First-principles data

Within r²SCAN, Ta5Ge3C in P6_3/mcm is found to have a principal EFG component Vzz at the Ge site of 11.0 ×10²¹ V/m², an EFG asymmetry (Ge) of 0.66, a Ge quadrupolar coupling constant CQ (absolute value) of 52.3 MHz, a highest nuclear quadrupole resonance frequency of germanium of 8.41 MHz, a principal EFG component Vzz at the C site of -0.58 ×10²¹ V/m² and an EFG asymmetry (C) of 0.00.
Within r²SCAN, quadruple perovskite Ru4Cu3SrO12 is found to have a principal EFG component Vzz at the Sr site of 0.00 ×10²¹ V/m², a principal EFG component Vzz at the Cu site of -7.29 ×10²¹ V/m², an EFG asymmetry (Cu) of 0.20, a Cu quadrupolar coupling constant CQ (absolute value) of 38.8 MHz, a highest nuclear quadrupole resonance frequency of copper of 19.5 MHz and a principal EFG component Vzz at the Ru site of 0.24 ×10²¹ V/m².
Within r²SCAN, RuTaY2Si2 in P-4m2 is found to have a principal EFG component Vzz at the Ru site of 5.88 ×10²¹ V/m², an EFG asymmetry (Ru) of 0.00, a Ru quadrupolar coupling constant CQ (absolute value) of 65.4 MHz, a highest nuclear quadrupole resonance frequency of ruthenium of 19.6 MHz, a principal EFG component Vzz at the Si site of 2.01 ×10²¹ V/m² and an EFG asymmetry (Si) of 0.79.
Within r²SCAN, Al9Pt2Mg in I4_1/amd is found to have a principal EFG component Vzz at the Mg site of -0.57 ×10²¹ V/m², an EFG asymmetry (Mg) of 0.00, a Mg quadrupolar coupling constant CQ (absolute value) of 2.75 MHz and a highest nuclear quadrupole resonance frequency of magnesium of 0.826 MHz.
C11H15Cl2NO6 in P-1 was studied in r2SCAN+rVV10, where its principal EFG component Vzz at the N site equals -2.27 ×10²¹ V/m², its EFG asymmetry (N) equals 0.85, its N quadrupolar coupling constant CQ (absolute value) equals 1.12 MHz and its highest nuclear quadrupole resonance frequency of nitrogen equals 1.08 MHz.
Within r²SCAN, ScCuSrS3 in Cmcm is found to have a principal EFG component Vzz at the Sr site of 1.55 ×10²¹ V/m², an EFG asymmetry (Sr) of 0.07, a Sr quadrupolar coupling constant CQ (absolute value) of 11.4 MHz, a highest nuclear quadrupole resonance frequency of strontium of 1.90 MHz, a principal EFG component Vzz at the Cu site of 0.88 ×10²¹ V/m² and an EFG asymmetry (Cu) of 0.82.
Ir3TaY2 in P6_3/mmc was studied in r²SCAN, where its principal EFG component Vzz at the Y site equals 3.30 ×10²¹ V/m², its EFG asymmetry (Y) equals 0.00, its principal EFG component Vzz at the Ta site equals -29.3 ×10²¹ V/m², its EFG asymmetry (Ta) equals 0.00, its Ta quadrupolar coupling constant CQ (absolute value) equals 2248 MHz and its highest nuclear quadrupole resonance frequency of tantalum equals 482 MHz.
Within r²SCAN, Cu2AgGa2 in Cmmm is found to have a principal EFG component Vzz at the Ga site of 9.85 ×10²¹ V/m², an EFG asymmetry (Ga) of 0.65, a Ga quadrupolar coupling constant CQ (absolute value) of 40.7 MHz and a highest nuclear quadrupole resonance frequency of gallium of 21.8 MHz.
Within r2SCAN+U+rVV10, Cr(NH3)4ICl2 in C2/m is found to have a principal EFG component Vzz at the Cl site of 10.5 ×10²¹ V/m², an EFG asymmetry (Cl) of 0.12, a Cl quadrupolar coupling constant CQ (absolute value) of 20.8 MHz and a highest nuclear quadrupole resonance frequency of chlorine of 10.4 MHz.
Within r²SCAN, PdNi2Mn in P4/mmm is found to have a principal EFG component Vzz at the Mn site of 1.00 ×10²¹ V/m², an EFG asymmetry (Mn) of 0.00, a Mn quadrupolar coupling constant CQ (absolute value) of 7.95 MHz, a highest nuclear quadrupole resonance frequency of manganese of 2.39 MHz, a principal EFG component Vzz at the Ni site of -1.09 ×10²¹ V/m² and an EFG asymmetry (Ni) of 0.83.
TaTl3S4 in I-43m was studied in r2SCAN+rVV10, where its principal EFG component Vzz at the Tl site equals -13.9 ×10²¹ V/m², its EFG asymmetry (Tl) equals 0.00, its principal EFG component Vzz at the Ta site equals 0.00 ×10²¹ V/m², its principal EFG component Vzz at the S site equals -2.38 ×10²¹ V/m², its EFG asymmetry (S) equals 0.00 and its S quadrupolar coupling constant CQ (absolute value) equals 4.00 MHz.
Within r2SCAN+rVV10, CuSO3 in C2/m is found to have a principal EFG component Vzz at the Cu site of -5.11 ×10²¹ V/m², an EFG asymmetry (Cu) of 0.24, a Cu quadrupolar coupling constant CQ (absolute value) of 27.2 MHz, a highest nuclear quadrupole resonance frequency of copper of 13.7 MHz, a principal EFG component Vzz at the S site of -21.3 ×10²¹ V/m² and an EFG asymmetry (S) of 0.15.
Within r²SCAN, ScGa6 in P4/nbm is found to have a principal EFG component Vzz at the Sc site of -1.79 ×10²¹ V/m², an EFG asymmetry (Sc) of 0.00, a Sc quadrupolar coupling constant CQ (absolute value) of 9.50 MHz and a highest nuclear quadrupole resonance frequency of scandium of 2.04 MHz.
CuNiNb in Imm2 was studied in r²SCAN, where its principal EFG component Vzz at the Nb site equals 3.63 ×10²¹ V/m², its EFG asymmetry (Nb) equals 0.72, its Nb quadrupolar coupling constant CQ (absolute value) equals 28.0 MHz, its highest nuclear quadrupole resonance frequency of niobium equals 4.47 MHz, its principal EFG component Vzz at the Ni site equals -2.63 ×10²¹ V/m² and its EFG asymmetry (Ni) equals 0.93.
Within r²SCAN, W2ScLiO8 in C2/c is found to have a principal EFG component Vzz at the Li site of -0.051 ×10²¹ V/m², an EFG asymmetry (Li) of 0.91, a Li quadrupolar coupling constant CQ (absolute value) of 0.050 MHz, a highest nuclear quadrupole resonance frequency of lithium of 0.028 MHz, a principal EFG component Vzz at the Sc site of 1.96 ×10²¹ V/m² and an EFG asymmetry (Sc) of 0.52.
Within r²SCAN, CaSr2TeO6 in Fm-3m is found to have a principal EFG component Vzz at the Sr site of 0.00 ×10²¹ V/m², a principal EFG component Vzz at the Ca site of 0.00 ×10²¹ V/m², a principal EFG component Vzz at the Te site of 0.00 ×10²¹ V/m², a principal EFG component Vzz at the O site of 8.42 ×10²¹ V/m², an EFG asymmetry (O) of 0.00 and an O quadrupolar coupling constant CQ (absolute value) of 5.21 MHz.
Within r²SCAN, Sc6PdGa3 in P21/m is found to have a principal EFG component Vzz at the Pd site of 2.16 ×10²¹ V/m², an EFG asymmetry (Pd) of 0.87, a Pd quadrupolar coupling constant CQ (absolute value) of 34.5 MHz and a highest nuclear quadrupole resonance frequency of palladium of 9.31 MHz.
La2MgAg4Al3 in P-4m2 was studied in r²SCAN, where its principal EFG component Vzz at the La site equals 6.23 ×10²¹ V/m², its EFG asymmetry (La) equals 0.23, its La quadrupolar coupling constant CQ (absolute value) equals 31.1 MHz, its highest nuclear quadrupole resonance frequency of lanthanum equals 6.62 MHz, its principal EFG component Vzz at the Mg site equals 0.91 ×10²¹ V/m² and its EFG asymmetry (Mg) equals 0.00.
Within r2SCAN+rVV10, C10H15N3O2 in P2/c is found to have a principal EFG component Vzz at the O site of 20.6 ×10²¹ V/m², an EFG asymmetry (O) of 0.97, an O quadrupolar coupling constant CQ (absolute value) of 12.8 MHz and a highest nuclear quadrupole resonance frequency of oxygen of 3.39 MHz.
Within r²SCAN, InAg2 in Cmcm is found to have a principal EFG component Vzz at the Ag site of 0.93 ×10²¹ V/m², an EFG asymmetry (Ag) of 0.01, a principal EFG component Vzz at the In site of 3.38 ×10²¹ V/m², an EFG asymmetry (In) of 0.98, an In quadrupolar coupling constant CQ (absolute value) of 63.0 MHz and a highest nuclear quadrupole resonance frequency of indium of 9.63 MHz.
Within r²SCAN, YGeS in P4/nmm is found to have a principal EFG component Vzz at the Y site of 2.51 ×10²¹ V/m², an EFG asymmetry (Y) of 0.00, a principal EFG component Vzz at the Ge site of -13.8 ×10²¹ V/m², an EFG asymmetry (Ge) of 0.00, a Ge quadrupolar coupling constant CQ (absolute value) of 65.3 MHz and a highest nuclear quadrupole resonance frequency of germanium of 10.9 MHz.
Within r2SCAN+U, IrCoBaO6 in P312 is found to have a principal EFG component Vzz at the Ba site of -5.64 ×10²¹ V/m², an EFG asymmetry (Ba) of 0.13, a Ba quadrupolar coupling constant CQ (absolute value) of 32.2 MHz, a highest nuclear quadrupole resonance frequency of barium of 16.2 MHz, a principal EFG component Vzz at the Co site of 1.52 ×10²¹ V/m² and an EFG asymmetry (Co) of 0.35.
AgScY2N in P4/mmm was studied in r²SCAN, where its principal EFG component Vzz at the Ag site equals 9.72 ×10²¹ V/m², its EFG asymmetry (Ag) equals 0.00, its principal EFG component Vzz at the N site equals -1.87 ×10²¹ V/m², its EFG asymmetry (N) equals 0.00, its N quadrupolar coupling constant CQ (absolute value) equals 0.925 MHz and its highest nuclear quadrupole resonance frequency of nitrogen equals 0.694 MHz.
Within r²SCAN, EuNaP3O9 in P-1 is found to have a principal EFG component Vzz at the Na site of 1.04 ×10²¹ V/m², an EFG asymmetry (Na) of 0.75, a Na quadrupolar coupling constant CQ (absolute value) of 2.62 MHz, a highest nuclear quadrupole resonance frequency of sodium of 1.43 MHz, a principal EFG component Vzz at the Eu site of 12.6 ×10²¹ V/m² and an EFG asymmetry (Eu) of 0.30.